Computed values

When KHf2Ta6C4Se8(0001) surface (No. 164) (slab: large) is calculated with the study of adsorption in BEEF-vdW (on RPBE's structures), the standard deviation of the oxygen adsorption energy over the BEEF-vdW ensemble is 0.12 eV.

We ran the study of adsorption in BEEF-vdW (on RPBE's structures) on Fe10Pd17Al3(100) surface (No. 5) (slab: large) and found that its standard deviation of the oxygen adsorption energy over the BEEF-vdW ensemble is 0.21 eV.

When tetragonal Nb4N3(100) surface is calculated with the study of adsorption in BEEF-vdW (on RPBE's structures), the standard deviation of the oxygen adsorption energy over the BEEF-vdW ensemble is 0.38 eV.

When YPd2Cu6Au4(001) surface (No. 71) is calculated with the study of adsorption in BEEF-vdW (on RPBE's structures), the standard deviation of the oxygen adsorption energy over the BEEF-vdW ensemble is 0.29 eV, the σ(E_ads) of CO from the BEEF-vdW ensemble is 0.15 eV and the BEEF-vdW ensemble uncertainty in the adsorption energy difference between O and CO is 0.36 eV.

We ran the study of adsorption in BEEF-vdW (on RPBE's structures) on TaNi2Pd(001) surface (No. 11) and found that its standard deviation of the oxygen adsorption energy over the BEEF-vdW ensemble is 0.15 eV, its standard deviation of the carbon adsorption energy over the BEEF-vdW ensemble is 0.24 eV and its σ_BEEF-vdW(ΔE_ads(C) − ΔE_ads(O)) is 0.33 eV.

When Sc2GeS(10-14) surface (No. 166) is calculated with the study of adsorption in BEEF-vdW (on RPBE's structures), the standard deviation of the oxygen adsorption energy over the BEEF-vdW ensemble is 0.29 eV.

When Zr12Si8SeS3(001) surface (No. 11) is calculated with the study of adsorption in BEEF-vdW (on RPBE's structures), the standard deviation of the oxygen adsorption energy over the BEEF-vdW ensemble is 0.33 eV.

When the (001) surface of PbLa2Sb2Te3 (P4/nmm) (slab: large) is calculated with the study of adsorption in BEEF-vdW (on RPBE's structures), the standard deviation of the oxygen adsorption energy over the BEEF-vdW ensemble is 0.43 eV.

We ran the study of adsorption in BEEF-vdW (on RPBE's structures) on MnFe6Al3(10-2) surface (No. 11) and found that its standard deviation of the oxygen adsorption energy over the BEEF-vdW ensemble is 0.26 eV.

We ran the study of adsorption in BEEF-vdW (on RPBE's structures) on Hf2Zr2Hg2C3(0001) surface (No. 164) and found that its standard deviation of the oxygen adsorption energy over the BEEF-vdW ensemble is 0.22 eV.

We ran the study of adsorption in BEEF-vdW (on RPBE's structures) on CoNi2(0001) surface (No. 164) (slab: large) and found that its standard deviation of the oxygen adsorption energy over the BEEF-vdW ensemble is 0.19 eV.

When RuIrCu2(0001) surface (No. 164) (slab: large) is calculated with the study of adsorption in BEEF-vdW (on RPBE's structures), the standard deviation of the oxygen adsorption energy over the BEEF-vdW ensemble is 0.24 eV, the σ(E_ads) of CO from the BEEF-vdW ensemble is 0.12 eV and the BEEF-vdW ensemble uncertainty in the adsorption energy difference between O and CO is 0.20 eV.

When the (100) surface of LuScAs2 (I41/amd) is calculated with the study of adsorption in BEEF-vdW (on RPBE's structures), the standard deviation of the oxygen adsorption energy over the BEEF-vdW ensemble is 0.32 eV.

When the (131) surface of Sc6SiS5 (C2/m) is calculated with the study of adsorption in BEEF-vdW (on RPBE's structures), the standard deviation of the oxygen adsorption energy over the BEEF-vdW ensemble is 0.30 eV.

We ran the study of adsorption in BEEF-vdW (on RPBE's structures) on face-centered cubic platinum(111) surface and found that its standard deviation of the oxygen adsorption energy over the BEEF-vdW ensemble is 0.21 eV, its σ(E_ads) of CO from the BEEF-vdW ensemble is 0.24 eV and its BEEF-vdW ensemble uncertainty in the adsorption energy difference between O and CO is 0.30 eV.

We ran the study of adsorption in BEEF-vdW (on RPBE's structures) on Sc2AsP(10-14) surface (No. 166) (slab: large) and found that its standard deviation of the oxygen adsorption energy over the BEEF-vdW ensemble is 0.25 eV.

When the (0001) surface of Co7Ni2 (P-31m) is calculated with the study of adsorption in BEEF-vdW (on RPBE's structures), the standard deviation of the oxygen adsorption energy over the BEEF-vdW ensemble is 0.20 eV.

We ran the study of adsorption in BEEF-vdW (on RPBE's structures) on LaSbTe(001) surface (No. 129) (slab: large) and found that its standard deviation of the oxygen adsorption energy over the BEEF-vdW ensemble is 0.31 eV.

When Pd7Sc2Nb12Mo8Se8S32(0001) surface (No. 160) is calculated with the study of adsorption in BEEF-vdW (on RPBE's structures), the standard deviation of the oxygen adsorption energy over the BEEF-vdW ensemble is 0.04 eV.